Calculated properties

With DD-PBE0 + transition-state theory with r2SCAN prefactors, we obtain for oxygen vacancy in amorphous InGaZnO4 (cooling rate 270 K/ps) (168-atom supercell, sample 4) (remark: a learned potential made the glass; not checked against measurements; corrected for the glass's own relaxation) a common logarithm of the defect's diffusion coefficient in cm² s⁻¹, charge state +2, 100 °C of -26.0, a common logarithm of the defect's diffusion coefficient in cm² s⁻¹, charge state +2, 200 °C of -20.8, a common logarithm of the defect's diffusion coefficient in cm² s⁻¹, charge state +2, 300 °C of -17.4 and a common logarithm of the defect's diffusion coefficient in cm² s⁻¹, charge state +2, 400 °C of -15.0. With DD-PBE0 + transition-state theory with r2SCAN prefactors, we obtain for a-In-Zn-O (In:Zn = 1:2) containing an H_i defect (156-atom supercell, sample 7) (remark: a learned potential made the glass; the activation energy is too high, to judge by measurements; a lower path may be missing) a common logarithm of the defect's diffusion coefficient in cm² s⁻¹, charge state +1, 100 °C of -17.5, a common logarithm of the defect's diffusion coefficient in cm² s⁻¹, charge state +1, 200 °C of -14.0, a common logarithm of the defect's diffusion coefficient in cm² s⁻¹, charge state +1, 300 °C of -11.7 and a common logarithm of the defect's diffusion coefficient in cm² s⁻¹, charge state +1, 400 °C of -10.1. Calculations on O-site vacancy in amorphous quaternary In–Ga–Zn–O, In:Ga:Zn = 1:2:1 (average over samples) with HISS + transition-state theory with r2SCAN prefactors (remark: a learned potential made the glass; not checked against measurements) yield a trap-limited defect diffusivity at 100 °C as log10(D in cm²/s), E_F at the CBM, trapping in charge state 0 of -30.1, a trap-limited defect diffusivity at 200 °C as log10(D in cm²/s), E_F at the CBM, trapping in charge state 0 of -23.9, a trap-limited defect diffusivity at 300 °C as log10(D in cm²/s), E_F at the CBM, trapping in charge state 0 of -19.9 and a trap-limited defect diffusivity at 400 °C as log10(D in cm²/s), E_F at the CBM, trapping in charge state 0 of -17.0. Calculations on O-site vacancy in amorphous quaternary In–Ga–Zn–O, In:Ga:Zn = 10:1:1 (average over samples) with HSE06 (relaxed in HSE06) + transition-state theory with r2SCAN prefactors (remark: a learned potential made the glass; not checked against measurements) yield a common logarithm of the defect's diffusion coefficient in cm² s⁻¹, charge state +2, 100 °C of -19.1, a common logarithm of the defect's diffusion coefficient in cm² s⁻¹, charge state +2, 200 °C of -15.4, a common logarithm of the defect's diffusion coefficient in cm² s⁻¹, charge state +2, 300 °C of -13.1 and a common logarithm of the defect's diffusion coefficient in cm² s⁻¹, charge state +2, 400 °C of -11.4. With r2SCAN + transition-state theory, we obtain for O-site vacancy in amorphous quaternary In–Ga–Zn–O, In:Ga:Zn = 3:2:1 (174-atom supercell, sample 8) (remark: a learned potential made the glass; not checked against measurements) a trap-limited defect diffusivity at 100 °C as log10(D in cm²/s), E_F at the CBM, trapping in charge state 0 of -19.0, a trap-limited defect diffusivity at 200 °C as log10(D in cm²/s), E_F at the CBM, trapping in charge state 0 of -15.3, a trap-limited defect diffusivity at 300 °C as log10(D in cm²/s), E_F at the CBM, trapping in charge state 0 of -12.9 and a trap-limited defect diffusivity at 400 °C as log10(D in cm²/s), E_F at the CBM, trapping in charge state 0 of -11.4. With r2SCAN + transition-state theory, we obtain for an O vacancy in amorphous In-Ga-Zn oxide (In:Ga:Zn = 3:1:1) (168-atom sample no. 2) (remark: a learned potential made the glass; not checked against measurements) a common logarithm of the defect's diffusion coefficient in cm² s⁻¹, charge state +2, 100 °C of -23.4, a common logarithm of the defect's diffusion coefficient in cm² s⁻¹, charge state +2, 200 °C of -18.8, a common logarithm of the defect's diffusion coefficient in cm² s⁻¹, charge state +2, 300 °C of -15.8 and a common logarithm of the defect's diffusion coefficient in cm² s⁻¹, charge state +2, 400 °C of -13.7. With HISS + transition-state theory with r2SCAN prefactors, we obtain for O-site vacancy in amorphous quaternary In–Ga–Zn–O, In:Ga:Zn = 2:1:1 (171-atom supercell, sample 4) (remark: a learned potential made the glass; not checked against measurements; the highest saddle's energy is only estimated; corrected for the glass's own relaxation) a common logarithm of the defect's diffusion coefficient in cm² s⁻¹, charge state +2, 100 °C of -16.4, a common logarithm of the defect's diffusion coefficient in cm² s⁻¹, charge state +2, 200 °C of -13.3, a common logarithm of the defect's diffusion coefficient in cm² s⁻¹, charge state +2, 300 °C of -11.3 and a common logarithm of the defect's diffusion coefficient in cm² s⁻¹, charge state +2, 400 °C of -10.0. Calculations on H interstitial in amorphous In-Ga-Zn-O (In:Ga:Zn = 1:3:6) (154-atom supercell, sample 6) with HSE06 (relaxed in HSE06) + transition-state theory with r2SCAN prefactors (remark: a learned potential made the glass; the activation energy is too high, to judge by measurements) yield a trap-limited defect diffusivity at 100 °C as log10(D in cm²/s), E_F at the CBM, trapping in charge state -1 of -14.1, a trap-limited defect diffusivity at 200 °C as log10(D in cm²/s), E_F at the CBM, trapping in charge state -1 of -11.4, a trap-limited defect diffusivity at 300 °C as log10(D in cm²/s), E_F at the CBM, trapping in charge state -1 of -9.7 and a trap-limited defect diffusivity at 400 °C as log10(D in cm²/s), E_F at the CBM, trapping in charge state -1 of -8.5. Calculations on an O vacancy in amorphous Ga2O3 (180-atom sample no. 2) with HSE06 + transition-state theory with r2SCAN prefactors (remark: a learned potential made the glass; not checked against measurements) yield a common logarithm of the defect's diffusion coefficient in cm² s⁻¹, charge state +2, 100 °C of -26.0, a common logarithm of the defect's diffusion coefficient in cm² s⁻¹, charge state +2, 200 °C of -20.8, a common logarithm of the defect's diffusion coefficient in cm² s⁻¹, charge state +2, 300 °C of -17.4 and a common logarithm of the defect's diffusion coefficient in cm² s⁻¹, charge state +2, 400 °C of -15.2. Calculations on an O vacancy in amorphous In-Ga-Zn oxide (In:Ga:Zn = 2:3:1) (174-atom sample no. 8) with HSE06 (relaxed in HSE06) + transition-state theory with r2SCAN prefactors (remark: a learned potential made the glass; not checked against measurements; the highest saddle's energy is only estimated; corrected for the glass's own relaxation) yield a common logarithm of the defect's diffusion coefficient in cm² s⁻¹, charge state +2, 100 °C of -17.7, a common logarithm of the defect's diffusion coefficient in cm² s⁻¹, charge state +2, 200 °C of -14.3, a common logarithm of the defect's diffusion coefficient in cm² s⁻¹, charge state +2, 300 °C of -12.1 and a common logarithm of the defect's diffusion coefficient in cm² s⁻¹, charge state +2, 400 °C of -10.5. Calculations on interstitial H in amorphous In-Ga oxide (In:Ga = 1:1) (180-atom sample no. 8) with DD-PBE0 + transition-state theory with r2SCAN prefactors (remark: a learned potential made the glass; the activation energy is too high, to judge by measurements) yield a common logarithm of the defect's diffusion coefficient in cm² s⁻¹, charge state +1, 100 °C of -21.8, a common logarithm of the defect's diffusion coefficient in cm² s⁻¹, charge state +1, 200 °C of -17.3, a common logarithm of the defect's diffusion coefficient in cm² s⁻¹, charge state +1, 300 °C of -14.4 and a common logarithm of the defect's diffusion coefficient in cm² s⁻¹, charge state +1, 400 °C of -12.3. With HISS + transition-state theory with r2SCAN prefactors, we obtain for interstitial H in amorphous In-Ga-Zn oxide (In:Ga:Zn = 2:1:3) (162-atom sample no. 2) (remark: a learned potential made the glass; the activation energy is too high, to judge by measurements) a common logarithm of the defect's diffusion coefficient in cm² s⁻¹, charge state +1, 100 °C of -16.3, a common logarithm of the defect's diffusion coefficient in cm² s⁻¹, charge state +1, 200 °C of -13.0, a common logarithm of the defect's diffusion coefficient in cm² s⁻¹, charge state +1, 300 °C of -10.9 and a common logarithm of the defect's diffusion coefficient in cm² s⁻¹, charge state +1, 400 °C of -9.5. With HSE06 + transition-state theory with r2SCAN prefactors, we obtain for O-site vacancy in amorphous quaternary In–Ga–Zn–O, In:Ga:Zn = 2:1:2 (161-atom supercell, sample 3) (remark: a learned potential made the glass; not checked against measurements) a trap-limited defect diffusivity at 100 °C as log10(D in cm²/s), E_F at the CBM, trapping in charge state 0 of -20.0, a trap-limited defect diffusivity at 200 °C as log10(D in cm²/s), E_F at the CBM, trapping in charge state 0 of -16.1, a trap-limited defect diffusivity at 300 °C as log10(D in cm²/s), E_F at the CBM, trapping in charge state 0 of -13.6 and a trap-limited defect diffusivity at 400 °C as log10(D in cm²/s), E_F at the CBM, trapping in charge state 0 of -11.9. With HSE06 + transition-state theory with r2SCAN prefactors, we obtain for interstitial H in amorphous In-Ga oxide (In:Ga = 3:1) (180-atom sample no. 4) (remark: a learned potential made the glass; the activation energy is too high, to judge by measurements) a common logarithm of the defect's diffusion coefficient in cm² s⁻¹, charge state +1, 100 °C of -15.2, a common logarithm of the defect's diffusion coefficient in cm² s⁻¹, charge state +1, 200 °C of -12.5, a common logarithm of the defect's diffusion coefficient in cm² s⁻¹, charge state +1, 300 °C of -10.7 and a common logarithm of the defect's diffusion coefficient in cm² s⁻¹, charge state +1, 400 °C of -9.4. Calculations on O vacancy in amorphous In–Ga–O with a cation ratio In:Ga of 1:2 (180-atom supercell, sample 4) with r2SCAN + transition-state theory (remark: a learned potential made the glass; not checked against measurements; corrected for the glass's own relaxation) yield a common logarithm of the defect's diffusion coefficient in cm² s⁻¹, charge state +2, 100 °C of -16.4, a common logarithm of the defect's diffusion coefficient in cm² s⁻¹, charge state +2, 200 °C of -13.4, a common logarithm of the defect's diffusion coefficient in cm² s⁻¹, charge state +2, 300 °C of -11.5 and a common logarithm of the defect's diffusion coefficient in cm² s⁻¹, charge state +2, 400 °C of -10.1. With HISS + transition-state theory with r2SCAN prefactors, we obtain for a-In-Ga-O (In:Ga = 1:5) containing an H_i defect (180-atom supercell, sample 7) (remark: a learned potential made the glass; the activation energy is too high, to judge by measurements) a common logarithm of the defect's diffusion coefficient in cm² s⁻¹, charge state +1, 100 °C of -21.3, a common logarithm of the defect's diffusion coefficient in cm² s⁻¹, charge state +1, 200 °C of -16.9, a common logarithm of the defect's diffusion coefficient in cm² s⁻¹, charge state +1, 300 °C of -14.1 and a common logarithm of the defect's diffusion coefficient in cm² s⁻¹, charge state +1, 400 °C of -12.1. Calculations on an O vacancy in amorphous In-Ga-Zn oxide (In:Ga:Zn = 1:1:2) (162-atom sample no. 1) with HISS + transition-state theory with r2SCAN prefactors (remark: a learned potential made the glass; not checked against measurements; corrected for the glass's own relaxation) yield a trap-limited defect diffusivity at 100 °C as log10(D in cm²/s), E_F at the CBM, trapping in charge state 0 of -30.3, a trap-limited defect diffusivity at 200 °C as log10(D in cm²/s), E_F at the CBM, trapping in charge state 0 of -23.7, a trap-limited defect diffusivity at 300 °C as log10(D in cm²/s), E_F at the CBM, trapping in charge state 0 of -19.4 and a trap-limited defect diffusivity at 400 °C as log10(D in cm²/s), E_F at the CBM, trapping in charge state 0 of -16.5. Calculations on O vacancy in amorphous In–Zn–O with a cation ratio In:Zn of 1:5 (150-atom supercell, sample 5) with HSE06 (relaxed in HSE06) + transition-state theory with r2SCAN prefactors (remark: a learned potential made the glass; not checked against measurements; the highest saddle's energy is only estimated) yield a common logarithm of the defect's diffusion coefficient in cm² s⁻¹, charge state +2, 100 °C of -18.8, a common logarithm of the defect's diffusion coefficient in cm² s⁻¹, charge state +2, 200 °C of -14.9, a common logarithm of the defect's diffusion coefficient in cm² s⁻¹, charge state +2, 300 °C of -12.4 and a common logarithm of the defect's diffusion coefficient in cm² s⁻¹, charge state +2, 400 °C of -10.7. With HSE06 (relaxed in HSE06) + transition-state theory with r2SCAN prefactors, we obtain for O-site vacancy in amorphous quaternary In–Ga–Zn–O, In:Ga:Zn = 1:3:2 (168-atom supercell, sample 6) (remark: a learned potential made the glass; not checked against measurements) a trap-limited defect diffusivity at 100 °C as log10(D in cm²/s), E_F at the CBM, trapping in charge state 0 of -29.7, a trap-limited defect diffusivity at 200 °C as log10(D in cm²/s), E_F at the CBM, trapping in charge state 0 of -23.9, a trap-limited defect diffusivity at 300 °C as log10(D in cm²/s), E_F at the CBM, trapping in charge state 0 of -20.1 and a trap-limited defect diffusivity at 400 °C as log10(D in cm²/s), E_F at the CBM, trapping in charge state 0 of -17.4. Calculations on a-Ga-Zn-O (Ga:Zn = 5:1) containing an H_i defect (174-atom supercell, sample 8) with DD-PBE0 + transition-state theory with r2SCAN prefactors (remark: a learned potential made the glass; the activation energy is too high, to judge by measurements) yield a common logarithm of the defect's diffusion coefficient in cm² s⁻¹, charge state +1, 100 °C of -19.0, a common logarithm of the defect's diffusion coefficient in cm² s⁻¹, charge state +1, 200 °C of -15.2, a common logarithm of the defect's diffusion coefficient in cm² s⁻¹, charge state +1, 300 °C of -12.7 and a common logarithm of the defect's diffusion coefficient in cm² s⁻¹, charge state +1, 400 °C of -11.0. Calculations on a-Ga-Zn-O (Ga:Zn = 1:5) containing an H_i defect (150-atom supercell, sample 6) with HSE06 (relaxed in HSE06) + transition-state theory with r2SCAN prefactors (remark: a learned potential made the glass; the activation energy is too high, to judge by measurements) yield a common logarithm of the defect's diffusion coefficient in cm² s⁻¹, charge state +1, 100 °C of -20.3, a common logarithm of the defect's diffusion coefficient in cm² s⁻¹, charge state +1, 200 °C of -16.4, a common logarithm of the defect's diffusion coefficient in cm² s⁻¹, charge state +1, 300 °C of -13.8 and a common logarithm of the defect's diffusion coefficient in cm² s⁻¹, charge state +1, 400 °C of -12.0. Calculations on a-Ga-Zn-O (Ga:Zn = 2:1) containing an H_i defect (average over samples) with HSE06 (relaxed in HSE06) + transition-state theory with r2SCAN prefactors (remark: a learned potential made the glass; the activation energy is too high, to judge by measurements) yield a common logarithm of the defect's diffusion coefficient in cm² s⁻¹, charge state +1, 100 °C of -17.9, a common logarithm of the defect's diffusion coefficient in cm² s⁻¹, charge state +1, 200 °C of -14.4, a common logarithm of the defect's diffusion coefficient in cm² s⁻¹, charge state +1, 300 °C of -12.1 and a common logarithm of the defect's diffusion coefficient in cm² s⁻¹, charge state +1, 400 °C of -10.6. Calculations on a-In-Zn-O (In:Zn = 2:1) containing an H_i defect (168-atom supercell, sample 2) with HSE06 (relaxed in HSE06) + transition-state theory with r2SCAN prefactors (remark: a learned potential made the glass; the activation energy is too high, to judge by measurements) yield a common logarithm of the defect's diffusion coefficient in cm² s⁻¹, charge state +1, 100 °C of -19.0, a common logarithm of the defect's diffusion coefficient in cm² s⁻¹, charge state +1, 200 °C of -15.1, a common logarithm of the defect's diffusion coefficient in cm² s⁻¹, charge state +1, 300 °C of -12.6 and a common logarithm of the defect's diffusion coefficient in cm² s⁻¹, charge state +1, 400 °C of -10.8. With HSE06 (relaxed in HSE06) + transition-state theory with r2SCAN prefactors, we obtain for a-In-Zn-O (In:Zn = 1:1) containing an H_i defect (162-atom supercell, sample 6) (remark: a learned potential made the glass; the activation energy is too high, to judge by measurements; the highest saddle's energy is only estimated) a common logarithm of the defect's diffusion coefficient in cm² s⁻¹, charge state +1, 100 °C of -16.0, a common logarithm of the defect's diffusion coefficient in cm² s⁻¹, charge state +1, 200 °C of -13.0, a common logarithm of the defect's diffusion coefficient in cm² s⁻¹, charge state +1, 300 °C of -11.2 and a common logarithm of the defect's diffusion coefficient in cm² s⁻¹, charge state +1, 400 °C of -9.9.